r2SCAN predicts that the (110) facet of pyrochlore Ho2Sn2O7 (half a layer of O termination above half a layer of HoSn, half a layer of O and HoSnO3) has a surface energy of 1.41 J/m².
r2SCAN+U gives the (001) facet of BaGdFe2O5 in Pmma (half a layer of Ba2O2 termination above Fe) a surface energy of 1.02 J/m².